Simulation summary

At the r²SCAN with semicore states level, an O atom (bonded to 2 In and 2 Ga at 1.91 to 2.28 Å) in In-Ga-Zn oxide (amorphous, 3:1:2 metal atomic ratio) (quenched, defect-free, sample ID 2) (remark: such values missed their lab check; a learned potential made the glass) shows a quadrupole coupling C_Q of ¹⁷O of -2.60 MHz.
At the HSE06 on r²SCAN geometries level, an O atom (bonded to 2 Ga and 1 Zn; 3.09 Å from the defect) at interstitial H (charge +1; as a hydroxyl; nearest metals Zn at 2.3 Å, Zn at 2.4 Å, Ga at 2.5 Å, Ga at 2.8 Å and In at 3.2 Å) in amorphous InGaZnO4 quenched at 270 K/ps (remark: such values missed their lab check; a learned potential made the glass) shows a quadrupole coupling C_Q of ¹⁷O of 4.91 MHz.
At the r²SCAN with semicore states level, an O atom (bonded to 3 In and 1 Ga at 1.93 to 2.39 Å) in amorphous oxide of In and Ga in the atomic ratio 1:1 (quenched, defect-free, sample ID 2) (remark: such values missed their lab check; a learned potential made the glass) shows a quadrupole coupling C_Q of ¹⁷O of -1.37 MHz.
At the r²SCAN with semicore states level, an O atom (bonded to 3 In at 2.07 to 2.15 Å) in In-Ga-Zn oxide (amorphous, 2:1:1 metal atomic ratio) (quenched, defect-free, sample ID 1) (remark: such values missed their lab check; a learned potential made the glass; the sign means little, as η is near 1) shows a quadrupole coupling C_Q of ¹⁷O of -5.13 MHz.
At the LAK on r²SCAN geometries level, an O atom (bonded to 1 In, 1 Ga and 1 Zn at 1.86 to 2.12 Å) in amorphous In-Ga-Zn oxide (In:Ga:Zn = 1:3:2) (defect-free, quenched sample 4) (remark: such values missed their lab check; a learned potential made the glass; the sign means little, as η is near 1) shows a quadrupole coupling C_Q of ¹⁷O of 5.44 MHz.
At the HSE06 on r²SCAN geometries level, an O atom (bonded to 3 Ga; 3.88 Å from the defect) at interstitial H (charge -1; as H on metal; nearest metals Ga at 1.6 Å, Ga at 2.5 Å, Ga at 2.6 Å, Ga at 2.8 Å and Ga at 3.7 Å) in amorphous Ga2O3 (remark: such values missed their lab check; a learned potential made the glass; usually not the lowest form at this charge; includes a lasting rearrangement of the glass) shows a quadrupole coupling C_Q of ¹⁷O of 6.37 MHz.
According to HSE06 on r²SCAN geometries, an O atom (neighbours Ga at 1.87 Å (which has 5 O), Zn at 1.92 Å (4 O), In at 2.04 Å (5 O); 2.71 Å from the defect) at an O vacancy (charge 0; the missing O was bonded to 1 In and 2 Ga; nearest metals In at 1.6 Å, Ga at 1.7 Å, Ga at 2.1 Å, Ga at 3.5 Å and Ga at 3.7 Å) in In-Ga-Zn oxide (amorphous, 1:2:1 metal atomic ratio) (remark: such values missed their lab check; a learned potential made the glass) has a quadrupole coupling C_Q of ¹⁷O of 5.46 MHz and a field-gradient asymmetry η of 0.61.
At the r2SCAN meta-GGA level, an O atom (bonded to 3 In; 3.89 Å from the defect) at interstitial H (charge -1; as a hydroxyl; nearest metals Zn at 2.5 Å, In at 2.6 Å, In at 2.7 Å, In at 3.4 Å and In at 3.6 Å) in In-Ga-Zn oxide (amorphous, 10:1:1 metal atomic ratio) (remark: such values missed their lab check; a learned potential made the glass; it may ionize in a larger cell; metals trap two of the electrons, and in HSE06 such forms are almost never as stable as charge +1; includes a lasting rearrangement of the glass) shows a quadrupole coupling C_Q of ¹⁷O of 5.46 MHz and a field-gradient asymmetry η of 0.43.
According to HSE06 on r²SCAN geometries, an O atom (bonded to 2 In and 2 Zn; 3.52 Å from the defect) at interstitial H (charge -1; as a hydroxyl; nearest metals Zn at 2.2 Å, Zn at 2.7 Å, In at 2.7 Å, Zn at 2.7 Å and Zn at 2.8 Å) in In-Ga-Zn oxide (amorphous, 1:1:4 metal atomic ratio) (remark: such values missed their lab check; a learned potential made the glass; it may ionize in a larger cell; metals trap two of the electrons, and in HSE06 such forms are almost never as stable as charge +1) has a quadrupole coupling C_Q of ¹⁷O of -3.25 MHz.
At the HSE06 on r²SCAN geometries level, an O atom (bonded to 2 Ga and 1 Zn; 2.58 Å from the defect) at an O vacancy holding one H (charge +1; as H on metal; the missing O was bonded to 3 Ga; nearest metals Ga at 1.8 Å, Ga at 2.2 Å, Ga at 2.4 Å, Ga at 3.3 Å and Ga at 3.5 Å) in amorphous oxide of Ga and Zn in the atomic ratio 5:1 (remark: such values missed their lab check; a learned potential made the glass) shows a quadrupole coupling C_Q of ¹⁷O of 4.56 MHz.
According to r²SCAN with semicore states, an O atom (bonded to 1 In and 3 Zn at 1.92 to 2.14 Å) in amorphous In-Ga-Zn oxide (In:Ga:Zn = 1:3:6) (defect-free, quenched sample 3) (remark: such values missed their lab check; a learned potential made the glass) has a quadrupole coupling C_Q of ¹⁷O of -1.80 MHz.
According to r2SCAN meta-GGA, an O atom (bonded to 2 In and 2 Ga; 3.77 Å from the defect) at interstitial H (charge +1; as a hydroxyl; nearest metals Ga at 2.4 Å, Ga at 2.4 Å, Ga at 2.7 Å, Ga at 2.8 Å and Ga at 3.0 Å) in amorphous oxide of In and Ga in the atomic ratio 1:2 (remark: such values missed their lab check; a learned potential made the glass; includes a lasting rearrangement of the glass; the sign means little, as η is near 1) has a quadrupole coupling C_Q of ¹⁷O of -1.92 MHz and a field-gradient asymmetry η of 0.94.